Relaxed structures from a DFT study of the aqueous cleavage of the Si-O bond of SiH2(GeH3)-OH (a cluster model of SiGe) by H3PO4; 3 further explicit waters

They can include metastable forms and fragments. Learned potentials proposed many of the starting structures.

The reactants' complex (1 Ge, 15 H, 8 O, 1 P and 1 Si atoms, singlet), relaxed in B3LYP-D4 in a continuum of water:
26
pbc="F F F"
Ge 0.575 -1.944 2.582
Si -0.33 -2.776 0.53
O -1.213 -1.591 -0.259
O 1.719 -0.007 -0.631
P 1.349 -0.006 -2.158
O -0.213 -0.228 -2.243
O 1.55 1.446 -2.741
O 2.169 -0.979 -2.91
O 0.104 3.304 -1.5
O -2.081 0.365 1.364
O 0.328 1.645 0.756
H 1.203 -3.1 3.389
H -0.548 -1.32 3.439
H 1.654 -0.871 2.347
H 0.726 -3.2 -0.419
H -1.209 -3.943 0.806
H -1.627 -0.89 0.313
H 1.163 0.624 -0.04
H -0.612 -0.787 -1.502
H 1.003 2.167 -2.307
H -0.774 3.446 -1.889
H 0.511 4.185 -1.459
H -2.923 0.815 1.191
H -2.123 0.078 2.292
H 0.14 2.317 0.065
H -0.543 1.249 0.983

The products' complex (1 Ge, 15 H, 8 O, 1 P and 1 Si atoms, singlet), relaxed in B3LYP-D4 in a continuum of water:
26
pbc="F F F"
Ge -2.094 1.111 1.327
Si -1.56 1.283 -0.993
O -0.651 -3.743 -0.011
O -0.622 -0.014 -1.517
P 0.736 -0.711 -1.115
O 1.83 -0.141 -2.069
O 1.014 -0.514 0.34
O 0.617 -2.188 -1.576
O -0.213 -2.175 2.146
O 2.365 2.322 -1.615
O 1.832 2.026 1.027
H -0.874 1.395 2.22
H -2.637 -0.296 1.646
H -3.194 2.144 1.652
H -2.776 1.212 -1.834
H -0.82 2.531 -1.298
H 0.103 -2.837 -0.953
H 0.223 -1.503 1.569
H -0.202 -4.596 0.097
H 1.519 1.101 0.888
H -1.029 -1.748 2.45
H -0.548 -3.273 0.861
H 2.054 0.857 -1.931
H 1.711 2.899 -2.041
H 1.057 2.496 1.373
H 2.16 2.363 -0.643
